GLLB-SC predicts that alpha-Si3N4 (+5.4% shear strain between [0001] and [11-20]) (remark: doubtful) has a directionally averaged hole effective mass (harmonic mean) of 1.484 m₀.
r2SCAN gives cubic NaYCo4O8 (F-43m, no. 216) (-2% biaxial strain in the (001) plane) (remark: doubtful) a directionally averaged hole effective mass (harmonic mean) of 6.856 m₀.
r2SCAN predicts that In2Si2O7 (Fd-3m) (+3.6% shear strain between [001] and [110]) (remark: doubtful) has a directionally averaged hole effective mass (harmonic mean) of 1.656 m₀.
TASK predicts that orthorhombic TlNa4Cl5 (Immm, no. 71) (remark: doubtful) has a directionally averaged hole effective mass (harmonic mean) of 0.815 m₀.
rVV10 gives triclinic C22H24O4 (P-1, no. 2) (remark: doubtful: the cell isn't fully relaxed) a directionally averaged hole effective mass (harmonic mean) of 6.903 m₀.
LDA (VWN) predicts that 2H-YCuO2 (P6_3/mmc, no. 194) (-4.5% biaxial strain in the (0001) plane) (remark: doubtful) has a directionally averaged hole effective mass (harmonic mean) of 1.601 m₀.
optB88-vdW gives cubic BaTiO3 (at 12 GPa) (remark: doubtful) a directionally averaged hole effective mass (harmonic mean) of 1.070 m₀.
rMS-RPBEl gives rhombohedral Hg3Be2S5 (R3m, no. 160) a directionally averaged hole effective mass (harmonic mean) of 0.258 m₀.
PBEsol predicts that triclinic Zn2As2O7 (P-1, no. 2) has a directionally averaged hole effective mass (harmonic mean) of 2.426 m₀, an isotropic shear modulus μ (Hill approximation) of 33.50 GPa, an aggregate Young's modulus Y (VRH) of 91.60 GPa, a median optical excitation energy of 8.498 eV and a Voigt-Reuss-Hill Poisson ratio ν_VRH of 0.367.
PBEsol gives orthorhombic NaSbO3 (Cmcm, no. 63) (-1% uniaxial strain along [010]) a directionally averaged hole effective mass (harmonic mean) of 1.417 m₀, an energy difference ΔE with respect to the unstrained lattice of 1.096 meV atom⁻¹ and an applied uniaxial stress (σ > 0 for tension) of -2.798 GPa.
r2SCAN gives Cd2Zn3Se5 (I-4m2) a directionally averaged hole effective mass (harmonic mean) of 0.274 m₀.
LDA predicts that beta-BeO has a directionally averaged hole effective mass (harmonic mean) of 1.178 m₀.
mTASK gives orthorhombic Ba2Ga2O5 (Ima2, no. 46) (on the lattice of Ba2In2O5) (remark: doubtful) a directionally averaged hole effective mass (harmonic mean) of 3.075 m₀.
rVV10 gives orthorhombic PbH3BrClF (Pnma, no. 62) (at 2 GPa) a directionally averaged hole effective mass (harmonic mean) of 1.079 m₀.
PBEsol gives rhombohedral SrZnGe2O6 (R-3, no. 148) a directionally averaged hole effective mass (harmonic mean) of 2.158 m₀, an isotropic shear modulus μ (Hill approximation) of 53.59 GPa, an aggregate Young's modulus Y (VRH) of 138.6 GPa, an elastic stiffness c11 of 263.6 GPa and an elastic stiffness c12 of 94.11 GPa.
HISS gives triclinic C26H26Br2N2O3 (P-1, no. 2) (remark: doubtful) a directionally averaged hole effective mass (harmonic mean) of 2.080 m₀.
PBEsol+D3(BJ) predicts that wurtz-stannite AgCd2GaS4 (-1.2% uniaxial strain along [001]) has a directionally averaged hole effective mass (harmonic mean) of 0.416 m₀.
r²SCAN+rVV10 predicts that rhombohedral Mn2Cl2BrI (R3m, no. 160) has a directionally averaged hole effective mass (harmonic mean) of 0.647 m₀ and a largest local spin magnetic moment μ_spin of 4.536 μB.
LDA gives trigonal CsKNaAs (P-3m1, no. 164) (remark: doubtful) a directionally averaged hole effective mass (harmonic mean) of 0.995 m₀.
PBEsol predicts that Pb2Cd2SSe3 (Cm) (at 3 GPa) (remark: doubtful: the gap is so narrow that the bands may be inverted) has a directionally averaged hole effective mass (harmonic mean) of 0.404 m₀.
r2SCAN gives tetragonal CaPbTe2 (P4/mmm, no. 123) a directionally averaged hole effective mass (harmonic mean) of 0.143 m₀ and a median optical excitation energy of 2.672 eV.
r²SCAN+D3(BJ) gives triclinic C16H11ClO (P1, no. 1) (-1% biaxial strain in the (001) plane) a directionally averaged hole effective mass (harmonic mean) of 2.481 m₀, an energy difference ΔE with respect to the unstrained lattice of 0.103 meV atom⁻¹ and an average in-plane stress (tensile positive) of -0.194 GPa.
r²SCAN+SOC gives CuAu-type CuGaS2 a directionally averaged hole effective mass (harmonic mean) of 0.477 m₀. Experiment gives CuGaS2 (phase not stated) a hole mass of 0.69 m_e (average).
v2-sregTM gives Mg2LaZnAs3 (P63/mmc) a directionally averaged hole effective mass (harmonic mean) of 0.200 m₀.
r²SCAN+D3(BJ) predicts that monoclinic LiTaI6 (C2/m, no. 12) has a directionally averaged hole effective mass (harmonic mean) of 0.662 m₀.
r2SCAN gives trigonal Cd3SSe2 (P3m1, no. 156) a directionally averaged hole effective mass (harmonic mean) of 0.334 m₀.
PBEsol gives wurtzite MgTe (P6_3mc, no. 186) (+3.6% shear strain between [1-100] and [11-20]) a directionally averaged hole effective mass (harmonic mean) of 0.527 m₀, an energy difference ΔE with respect to the unstrained lattice of 1.465 meV atom⁻¹ and a τ_shear of 0.390 GPa.
SG4 predicts that ScSeCl7 (P1) (on the lattice of AlSeCl7) (remark: doubtful) has a directionally averaged hole effective mass (harmonic mean) of 6.884 m₀.
PBEsol predicts that monoclinic MgCd3TeSe3 (Cm, no. 8) has a directionally averaged hole effective mass (harmonic mean) of 0.271 m₀.
r2SCAN gives ZnPb4S3Se2 (I4/mmm) (remark: doubtful) a directionally averaged hole effective mass (harmonic mean) of 0.404 m₀.
PBEsol predicts that Zr3HfO8 (Pmm2) (remark: doubtful) has a directionally averaged hole effective mass (harmonic mean) of 1.728 m₀.
r²SCAN+D3(BJ) gives orthorhombic C4H9NS3 (P2_12_12_1, no. 19) a directionally averaged hole effective mass (harmonic mean) of 1.688 m₀.